Calculated properties

Within harmonic transition-state theory on r²SCAN+rVV10//rev-vdW-DF2, the splitting of surface-bound HCHO into surface-bound CH2 and O on the iridium (111) surface already carrying 1.9 ethylcyclopentadienyl ligands per square nanometer (1.61 nm² cell) (remark: the same calculation in rev-vdW-DF2 missed its lab check on clean surfaces' barriers; an adsorbed state may be short-lived) is found to have a base-10 logarithm of the per-site reverse rate constant in s⁻¹ at 300 °C and unit coverages of 2.5. Within DFT-PBEsol, a single Ta adatom on α-cristobalite SiO2(101) with 2.4 OSiMe3 and 2.4 OH per nm² (unreacted with the surface) (remark: the same calculation in r2SCAN+rVV10 missed its lab check; an atom lies within the surface; rests on an intact structure that is metastable against reacting with the surface) is found to have a binding energy relative to the free atom (positive = bound) of 0.85 eV. Within DFT-HSE06, near-interface H interstitial in SiO2/Si(111) (5.2 Å into the amorphous SiO2 from interface 1, bonded to 1 H at charge +1, bonded to 1 H at charge -1) (remark: one site in one model; its rebonding leaves an atom further out short of a bond; the defect moves or rebonds away from this site; this method missed its lab check) is found to have a (+1/0) charge transition level above the Si VBM of 0.26 eV, a (+1/0) charge transition level below the CBM of Si of 0.87 eV, an E_t − E_v (+1/0), a-SiO2 of 3.82 eV, a separation between the amorphous SiO2 conduction-band edge and the +1/0 trap level, E_C − E_t of 3.66 eV, a (0/-1) charge transition level above the Si VBM of 0.96 eV and a (0/-1) charge transition level below the CBM of Si of 0.17 eV. Within r²SCAN+rVV10, a tetragonal P4mm PbZr0.5Ti0.5O3(001) ferroelectric capacitor with Rh(001) electrodes under short-circuit boundary conditions (17 cation planes thick, ending in (Zr,Ti)O2, ordered alloy, fcc Rh strained to fit the film, abrupt single-domain model, planes counted from the interface that the polarization points away from) (remark: not checked against measurements; the electrode is strained by up to 6.0%) is found to have a cation–anion polar displacement along the film normal in cation plane 7 of 0.33 Å, a cation–anion polar displacement along the film normal in cation plane 8 of 0.43 Å, a cation–anion polar displacement along the film normal in cation plane 9 of 0.33 Å, a cation–anion polar displacement along the film normal in cation plane 10 of 0.44 Å, a cation–anion polar displacement along the film normal in cation plane 11 of 0.33 Å and a cation–anion polar displacement along the film normal in cation plane 12 of 0.43 Å. A Ga atom (bonded to 5 O; 1.99 Å from the defect) at an O vacancy with one H 3.9 Å away (charge -1; as H on metal; the missing O was bonded to 1 Ga and 3 Zn; the metals nearest to the vacant site are Ga at 1.6 Å, Zn at 1.6 Å, Ga at 2.0 Å, Ga at 3.2 Å and Ga at 3.3 Å) in amorphous mixed oxide of indium, gallium and zinc in the atomic proportions 1:3:2 was studied in DFT-r2SCAN (remark: such values missed their lab check; a learned potential made the glass; it may ionize in a larger cell; metals trap two of the electrons, and in HSE06 such forms are almost never as stable as charge +1), where its quadrupole interaction constant C_Q of the ⁷¹Ga nucleus equals -15.5 MHz and its η_Q equals 0.84. An ordered monolayer of the carboxylic acid C13H23F3O2 (R-COOH → RCOO* + ½ H2, R = 12,12,12-trifluorododecyl) on unfunctionalized RuAl(110) (3.99 molecules per nm², 1 per cell) was studied in optB88-vdW on rev-vdW-DF2 geometries (remark: not checked against measurements; r2SCAN+rVV10's magnetism here may be an artefact; noisy by about 0.05 eV), where its work function of the bare surface equals 4.92 eV. Within ωB97X-D3(BJ), the transition state of the gas-phase ligand exchange PtH2(CH3)Cp + BH3 → PtH3Cp + BH2CH3 (singlet path) is found to have a r_B–C (forming bond) of 2.41 Å and a B–C Mayer bond order (forming bond) of 0.21. A Pt atom occupying a Ge lattice site (PtGe) in cristobalite-like GeSe2 (I-42d, No. 122) was studied in DFT-HSE06 (remark: spin-orbit coupling matters here, and is left out; less sure for a partly filled d or f shell; a charge may not be stable; the host's gap may be too narrow), where its ε(2−/3−) − E_v equals 2.21 eV, its E_c − ε(2−/3−) equals 0.24 eV, its ε(3−/4−) − E_v equals 2.40 eV and its E_c − ε(3−/4−) equals 0.05 eV. Within r²SCAN ΔSCF on r²SCAN+rVV10 geometries, an Al atom (in C4H10Al; bonded to 2 C, and to 2 N of the surface) of reacted AlEt3 (split into C4H10Al (on Al and N) and C2H5 (on Al)) on clean (10-10)-oriented AlN surface (coverage 1.08 per nm²) (remark: its lab check passed, but had no case like this; its calibration, in a metal, may not carry over; other products may be lower) is found to have an Al 2p3/2 core-level binding energy (CLBE, from the surface's pre-adsorption vacuum level, aligned to one measured peak) of 78.47 eV. An N atom (in a molecule with no bond to the surface; bonded to H, N and C; donating an H bond to O) of intact adsorbed benzotriazole on hydroxylated (0001) surface of α-Al2O3 with a bridging OH density of 15.3 nm⁻² (coverage 0.73 per nm²) was studied in r²SCAN ΔSCF on r²SCAN+rVV10 geometries (remark: its lab check passed, but had no case like this), where its N 1s core-level binding energy (CLBE, from the surface's pre-adsorption vacuum level, aligned to one measured peak) equals 405.15 eV. A Ga atom (bonded to 4 O; 3.88 Å from the defect) at an O vacancy (charge +2; the missing O was bonded to 3 Ga; nearest metals Ga at 2.2 Å, Ga at 2.4 Å, Ga at 2.5 Å, Ga at 2.5 Å and Ga at 2.8 Å) in amorphous Ga-Zn-O with Ga:Zn = 5:1 was studied in DFT-r2SCAN (remark: such values missed their lab check; a learned potential made the glass; includes a lasting rearrangement of the glass), where its quadrupole interaction constant C_Q of the ⁷¹Ga nucleus equals -24.8 MHz and its η_Q equals 0.20. Within ωB97X-D3(BJ), the gas-phase protonolysis TS for Al(CH3)F2 + HF → AlF3 + CH4 (singlet path) is found to have a modulus of the imaginary frequency ω‡ of 638 cm^-1 and a Σq_Hirshfeld (atoms of reactant 1) of -0.05 e. the gas-phase protolysis Ir(EtCp)(CO)2 + HCOOH → Ir(HCOO)(CO)2 + EtCpH (EtCpH: 1-ethylcyclopentadiene) was studied in PBE0-D3(BJ)//ωB97X-D3(BJ) (remark: the same calculation in ωB97M-V missed its lab check on transition metals' reaction enthalpies), where its Δ_rH(298 K) equals 73.3 kJ mol⁻¹. W on Hf's site next to interstitial H in monoclinic HfO2 (P21/c) (net spin 1 μB at charge -2 and 0 μB at charge -3) was studied in DFT-r2SCAN (remark: the host also self-traps holes; such energies were too low in their lab check), where its vertical emission energy for radiative capture of a hole by the defect in charge state -3 equals 3.57 eV. Within DD-r²SCAN, the Fe-Sn pair (FeGa–SnGa) in GaN (in its lowest form at each charge) (remark: its two charges lie on unlike sites or axes; not checked against measurements) is found to have an ε(1+/0) − E_v of 2.60 eV, a pressure derivative of the (+1/0) level position above the valence-band maximum of 9 meV/GPa and a d[E_C − ε(+1/0)]/dP of 29 meV/GPa. outward F diffusion at the mixed Ru/Si-terminated (110) surface of CsCl-type RuSi (1.4 F atoms/nm², from its most stable site up to 2.15 Å deep to that on the surface) was studied in rev-vdW-DF2 + harmonic transition-state theory (remark: not checked against measurements; the shallow and deep sites lie at nearly one depth; a host atom moved far off its site; metastable, as a structure with a displaced host atom lies lower; rough, as the saddle is mainly a motion of other atoms; the saddle leads to a state with a displaced host atom), where its base-10 logarithm of the rate constant in s⁻¹ at 200 °C equals 12.4, its base-10 logarithm of the rate constant in s⁻¹ at 300 °C equals 12.5 and its base-10 logarithm of the rate constant in s⁻¹ at 400 °C equals 12.5. Within LAK with a full core hole on r²SCAN geometries, an O atom (neighbours Ga at 1.82 Å (which has 4 O), In at 2.11 Å (6 O), In at 2.14 Å (6 O); 3.88 Å from the defect) at an O vacancy (charge 0; the missing O was bonded to 1 In and 2 Ga; nearest metals Ga at 1.6 Å, Ga at 1.8 Å, In at 2.2 Å, Ga at 3.2 Å and Ga at 3.5 Å) in amorphous In-Ga oxide (In:Ga = 1:2) (remark: such values missed their lab check; a learned potential made the glass) is found to have a ΔE_onset (O K-edge XAS, relative to the same atom without the defect) of -0.43 eV and a change in oxygen K-edge X-ray absorption centroid energy from that of the same atom without the defect of -0.16 eV. Co on the Si site at the (114)[1-10] symmetric tilt grain boundary in C11b MoSi2 (one solute atom per 0.81 nm²) was studied in RPBE (remark: not checked against measurements), where its energy change on moving the solute from a substitutional site in bulk MoSi2 to the most stable segregation site equals -2.81 eV. Within DFT-PBEsol, diffusion of the pair of substitutional Ta and a vacancy on Si sites along the (211) twin boundary in C11b WSi2 (remark: not checked against measurements) is found to have a migration energy along [1-20] of 3.46 eV, a migration energy along [21-5] of 3.82 eV and an excess migration barrier over bulk for the easiest direction of 2.05 eV. Within rev-vdW-DF2, the reaction Mo(PF3)6(g) + 2/3 O3(g) → Mo(s) + 2 POF3(g) + 4 PF3(g) (remark: this method missed its lab check, putting depositions too far uphill) is found to have a ΔE_elec of reaction of -3.36 eV, a Gibbs reaction energy at 200 °C, all gases at 1 bar each of -7.02 eV, a Gibbs reaction energy at 300 °C, all gases at 1 bar each of -7.72 eV and a Gibbs reaction energy at 400 °C, all gases at 1 bar each of -8.40 eV. a free-standing (011) film of 8 cation layers cut from antipolar orthorhombic (Pbca) Hf0.5Zr0.5O2 (indexed on a 10.0 × 5.2 × 5.1 Å cell, Hf and Zr in alternate planes, with 6 H2O taken up on each face per 73 Å² cell) was studied in r²SCAN+rVV10 (remark: not checked against measurements; some molecules are loosely bound and turn easily; sensitive to the arrangement of H; the k-mesh can miss a band edge), where its ionization energy of the surface with the higher vacuum level equals 6.10 eV, its depth of the valence band maximum below the lower of the two surface vacuum levels equals 5.98 eV, its electron affinity (EA) at the higher-vacuum-level face equals 1.67 eV, its χ (surface with lower E_vac) equals 1.55 eV and its calculated E_g (counting any surface states) equals 4.43 eV. Within ωB97M-V//ωB97X-D3(BJ), the pre-reactive complex for the protonolysis reaction WBr5 + CH3SH → W(CH3S)Br4 + HBr in the gas phase (doublet) (remark: not checked against measurements; strong spin-orbit coupling is left out) is found to have a ΔH(298 K) relative to separated reactants of -71.8 kJ mol⁻¹. An O atom (bonded to 2 Ga and 2 Zn; to 2 Ga and 1 Zn without the defect; 3.47 Å from the defect) at interstitial H (charge +1; as a hydroxyl; nearest metals Ga at 2.3 Å, Ga at 2.4 Å, Ga at 2.6 Å, Zn at 2.6 Å and Zn at 3.0 Å) in amorphous Ga-Zn oxide (Ga:Zn = 2:1) was studied in DFT-r2SCAN (remark: such values missed their lab check; a learned potential made the glass), where its ¹⁷O NMR quadrupolar coupling parameter C_Q equals -3.14 MHz and its η_Q equals 0.63. The etch step (*GeCl)(*Si)2SiCl + Cl2(g) → (*Si)2SiCl2 + *GeCl2 (Cl2 breaking the Si-Ge dimer bond) on Cl-terminated Si0.5Ge0.5(100)-(2×1) with one Cl per dimer atom (at the Si that starts bonded to Cl at 2.05, Si at 2.34, Si at 2.36 and Ge at 2.47 Å, whose 2.47 Å bond breaks, 1.22 nm² cell) was studied in r²SCAN+rVV10 (remark: its k-points omit Γ, so the gap may be too wide; one random arrangement of the alloy), where its calculated E_gap (thin slab, incl. surface states, before reaction) equals 1.48 eV and its calculated post-reaction thin-slab bandgap (products adsorbed, surface states included) equals 1.56 eV.